Calculated properties

We ran RPBE on r²SCAN+rVV10 geometries on a shorted thin-film capacitor of wurtzite-structured AlN(0001) with Ti-terminated TiN(111) as top and bottom electrodes (8 cation planes thick, rock-salt TiN strained to fit the film, abrupt single-domain model, with 2/3 N added for each outermost cation at its top interface, at the top electrode) (remark: the same calculation in r2SCAN+rVV10 missed its lab check; an electrode reconstructed; includes any change in the interface's bonding) and found that its change in electron Schottky barrier height on polarization reversal (P away from minus toward the electrode) is 0.12 eV.

When a shorted capacitor of polar (Pca21) Hf0.5Zr0.5O2 (001) between Si-ended CoSi2(001) electrodes (8 cation planes thick, ordered alloy, fluorite-type CoSi2 strained to fit the film, abrupt single-domain model, polarization counted from cubic fluorite, with 1/2 N added for each outermost cation at its top interface, at the top electrode) is calculated with TASK on r²SCAN+rVV10 geometries (remark: the same calculation in r2SCAN+rVV10 missed its lab check; the electrode is strained by up to 5.1%; includes any change in the interface's bonding), the change in electron Schottky barrier height on polarization reversal (P away from minus toward the electrode) is 0.14 eV.

We ran LDA on r²SCAN+rVV10 geometries on a shorted thin-film capacitor of wurtzite-structured Ga₀.₆₇Sc₀.₃₃N(0001) with Al-terminated NiAl(001) as top and bottom electrodes (8 cation planes thick, ordered alloy with zigzag chains of the rarer cation, CsCl-type NiAl strained to fit the film, abrupt single-domain model) (remark: the same calculation in r2SCAN+rVV10 missed its lab check; includes any change in the interface's bonding) and found that its change in electron Schottky barrier height on polarization reversal (P away from minus toward the electrode) is -0.93 eV.

We ran PBEsol with a finer k-mesh on r²SCAN+rVV10 geometries on a shorted capacitor of polar (Pca21) HfO2 (001) between Ru(0001) electrodes (8 cation planes thick, hcp Ru strained to fit the film, abrupt single-domain model, polarization counted from cubic fluorite) (remark: the same calculation in r2SCAN+rVV10 missed its lab check; the electrode is strained by up to 6.4%; includes any change in the interface's bonding) and found that its change in electron Schottky barrier height on polarization reversal (P away from minus toward the electrode) is -0.47 eV.

When a shorted capacitor of polar (Pca21) Hf0.5Zr0.5O2 (001) between Ti-ended TiN(111) electrodes (8 cation planes thick, ordered alloy, rock-salt TiN strained to fit the film, abrupt single-domain model, polarization counted from cubic fluorite, with 1/2 O added for each outermost cation at its top interface, at the bottom electrode) is calculated with PBEsol with a finer k-mesh on r²SCAN+rVV10 geometries (remark: the same calculation in r2SCAN+rVV10 missed its lab check; electrons in the film probably pin an interface's barrier; includes any change in the interface's bonding), the change in electron Schottky barrier height on polarization reversal (P away from minus toward the electrode) is 0.38 eV.

We ran LDA on r²SCAN+rVV10 geometries on an orthorhombic (Pca2_1) Hf₀.₅Zr₀.₅O₂(001) ferroelectric capacitor with O-terminated RuO₂(100) electrodes at zero bias (8 cation planes thick, ordered alloy, rutile RuO2 strained to fit the film, abrupt single-domain model, polarization counted from cubic fluorite, with 1/2 H added for each outermost cation at its top interface, at the bottom electrode) (remark: the same calculation in r2SCAN+rVV10 missed its lab check; an electrode reconstructed; sensitive to spin; includes any change in the interface's bonding) and found that its change in electron Schottky barrier height on polarization reversal (P away from minus toward the electrode) is 1.46 eV.

We ran spin-polarized r²SCAN+rVV10 on geometries relaxed without spin on the Pt(111)/wz-Al₀.₆₇Sc₀.₃₃N(0001)/Pt(111) heterostructure under short-circuit conditions (8 cation planes thick, ordered alloy with zigzag chains of the rarer cation, fcc Pt strained to fit the film, abrupt single-domain model, with Nb in place of the metal of the electrode's first plane at its top interface, at the bottom electrode) (remark: the same calculation in r2SCAN+rVV10 missed its lab check; an electrode reconstructed; includes any change in the interface's bonding) and found that its change in electron Schottky barrier height on polarization reversal (P away from minus toward the electrode) is -0.44 eV.

We ran TASK on r²SCAN+rVV10 geometries on a Pca2_1 Hf₀.₅Zr₀.₅O₂(111) ferroelectric capacitor with Pt(111) electrodes under short-circuit boundary conditions (6 cation planes thick, ordered alloy, fcc Pt strained to fit the film, abrupt single-domain model, polarization counted from cubic fluorite, with W in place of all the outermost cations and 1 O added for each outermost cation at its top interface, at the bottom electrode) (remark: the same calculation in r2SCAN+rVV10 missed its lab check; an electrode reconstructed; sensitive to spin; includes any change in the interface's bonding) and found that its change in electron Schottky barrier height on polarization reversal (P away from minus toward the electrode) is -0.04 eV.

When a Pca2_1 Hf₀.₅Zr₀.₅O₂(111) ferroelectric capacitor with Rh(111) electrodes under short-circuit boundary conditions (6 cation planes thick, ordered alloy, fcc Rh strained to fit the film, abrupt single-domain model, polarization counted from cubic fluorite, with 1/2 O removed and 1/2 F added for each outermost cation at its top interface, at the top electrode) is calculated with PBEsol on r²SCAN+rVV10 geometries (remark: the same calculation in r2SCAN+rVV10 missed its lab check; includes any change in the interface's bonding), the change in electron Schottky barrier height on polarization reversal (P away from minus toward the electrode) is -0.22 eV.

When the Mo(110)/wz-Al₀.₆₇Sc₀.₃₃N(0001)/Mo(110) heterostructure under short-circuit conditions (8 cation planes thick, ordered alloy with zigzag chains of the rarer cation, bcc Mo strained to fit the film, abrupt single-domain model, with Hf in place of all the outermost cations at its top interface, at the top electrode) is calculated with PBEsol with a finer k-mesh on r²SCAN+rVV10 geometries (remark: the same calculation in r2SCAN+rVV10 missed its lab check; includes any change in the interface's bonding), the change in electron Schottky barrier height on polarization reversal (P away from minus toward the electrode) is -0.02 eV.

When a Pca2_1 Hf₀.₅Zr₀.₅O₂(111) ferroelectric capacitor with Ir(111) electrodes under short-circuit boundary conditions (6 cation planes thick, ordered alloy, fcc Ir strained to fit the film, abrupt single-domain model, polarization counted from cubic fluorite, with 1/2 O removed and 1/2 F added for each outermost cation at its top interface, at the top electrode) is calculated with TASK on r²SCAN+rVV10 geometries (remark: the same calculation in r2SCAN+rVV10 missed its lab check; includes any change in the interface's bonding), the change in electron Schottky barrier height on polarization reversal (P away from minus toward the electrode) is -0.25 eV.

When a shorted capacitor of polar (Pca21) Hf0.5Zr0.5O2 (001) between Ta-ended TaN(111) electrodes (8 cation planes thick, ordered alloy, rock-salt TaN strained to fit the film, abrupt single-domain model, polarization counted from cubic fluorite, with 1/2 O added and 1/2 H added for each outermost cation at its top interface, at the top electrode) is calculated with r²SCAN+rVV10 (remark: this method missed its lab check; an electrode reconstructed; includes any change in the interface's bonding), the change in electron Schottky barrier height on polarization reversal (P away from minus toward the electrode) is -1.04 eV and the effective screening length λ_eff is -0.071 Å.

We ran LDA on r²SCAN+rVV10 geometries on a shorted capacitor of polar (Pca21) Hf0.5Zr0.5O2 (001) between RuAl(110) electrodes (8 cation planes thick, ordered alloy, CsCl-type RuAl strained to fit the film, abrupt single-domain model, polarization counted from cubic fluorite, with 1 O added for each outermost cation at its top interface, at the bottom electrode) (remark: the same calculation in r2SCAN+rVV10 missed its lab check; an electrode reconstructed; includes any change in the interface's bonding) and found that its change in electron Schottky barrier height on polarization reversal (P away from minus toward the electrode) is -0.13 eV.